scandium chromate (Sc₂Cr₃O₁₂) (No. 42)
functional: r2SCAN+rVV10
energy relative to competing phases: 36 meV atom⁻¹

Hf₃Zr₃Mo₄N₆S₈Br₆ (No. 143)
functional: r2SCAN meta-GGA
energy relative to competing phases: 5 meV atom⁻¹

Ba₃SnIr₂O₉ (No. 194)
functional: r2SCAN meta-GGA
energy relative to competing phases: 26 meV atom⁻¹

AuHf₃₀SbC₁₅Br₂₉ (No. 8)
functional: r2SCAN meta-GGA
remark: with spin-orbit coupling
energy relative to competing phases: 42 meV atom⁻¹

YPu2 (P6/mmm)
functional: r2SCAN meta-GGA
remark: with spin-orbit coupling
energy relative to competing phases: 64 meV atom⁻¹

Ca₁₅Ge₉O₃₂ (No. 1)
functional: r2SCAN meta-GGA
energy relative to competing phases: 30 meV atom⁻¹

La7BiO12 (R-3)
functional: r2SCAN+rVV10
energy relative to competing phases: 51 meV atom⁻¹
atomisation energy per atom: 6.72 eV per atom

UHf₂₃CO₂₃N₁₆ (No. 6)
functional: r2SCANh
energy relative to competing phases: 62 meV atom⁻¹

Ac2NTe (P4/nmm)
functional: r2SCAN meta-GGA
energy relative to competing phases: 47 meV atom⁻¹
DOS at E_F: 0.48 per eV per atom

TiSi₂O₆ (No. 15)
functional: r2SCAN meta-GGA
energy relative to competing phases: 51 meV atom⁻¹

Nb₃W₂Si₃C (No. 193)
functional: r2SCAN+rVV10
energy relative to competing phases: -11 meV atom⁻¹
DOS at E_F: 0.54 per eV per atom

TlGeCl₃ (No. 19)
functional: r2SCAN+rVV10
energy relative to competing phases: 17 meV atom⁻¹
atomisation energy per atom: 3.15 eV per atom

rubidium niobate (RbNbO₃) (No. 99)
functional: r2SCAN meta-GGA
energy relative to competing phases: 19 meV atom⁻¹

AlB₁₂C₆N₁₀ (No. 38)
functional: r2SCAN meta-GGA
energy relative to competing phases: 90 meV atom⁻¹
atomisation energy per atom: 6.81 eV per atom
DOS at E_F: 0.00 per eV per atom

ordered SiSe₀.₅S₁.₅ (No. 5)
functional: r2SCAN meta-GGA
energy relative to competing phases: 34 meV atom⁻¹

CsY₃In₂Se₆ (No. 2)
functional: r2SCAN+rVV10
energy relative to competing phases: 35 meV atom⁻¹